compound  space group  system  theory  remark  work function [eV]
TaWS<sub>2</sub>Se<sub>2</sub>  Cm  2D sheet, 1 layer  LDA  doubtful  5.97
HfZr<sub>2</sub>Ag  P4/mmm  (110)-oriented surface, 4.4 Å film  r2SCAN+D3(BJ)-ATM  -  3.92
MgCu<sub>3</sub>Zn<sub>2</sub>  -  (10-10)-oriented slab, about 11 Å thick, with Ni for the outermost Cu  SG4  -  4.18
Ca<sub>8</sub>Ga<sub>2</sub>Si  C2/m  (100)-oriented surface, 8.5 Å film  BEEF-vdW  -  2.88